[DFT (PBEsol)] Ba2F8Ge [C2/m, #12] (remark: doubtful): m_h* (harmonic average over directions) = 2.720 m₀
[r2SCAN meta-GGA] La2NbO8Ta [P2, #3]: m_h* (harmonic average over directions) = 1.931 m₀
[r2SCAN meta-GGA] BaCa2FInO4 [I4/mcm, #140] (remark: doubtful): m_h* (harmonic average over directions) = 3.567 m₀
[DFT (PBEsol)] C2Cu2N2SeTe [P3m1, #156]: m_h* (harmonic average over directions) = 0.413 m₀, median photon energy of the optical transitions = 4.623 eV
[GFN1-xTB (tight binding)] CSi [P3m1, #156], +1.5% [11-20]/[0001] shear strain: m_h* (harmonic average over directions) = 0.929 m₀, total energy per atom referenced to zero strain = 0.916 meV/atom, σ_shear = 1.730 GPa [experimental value: unstrained CSi (α, P63mc): hole mass 1 m_e (weighted average)]
[AM05] Hg3Mg2S6Zn [P3m1, #156]: m_h* (harmonic average over directions) = 0.338 m₀
[mTASK] Cd2STe [I-42d, #122]: m_h* (harmonic average over directions) = 0.398 m₀
[rVV10] C6H8N3O5Re [P-1, #2] (remark: doubtful): m_h* (harmonic average over directions) = 5.218 m₀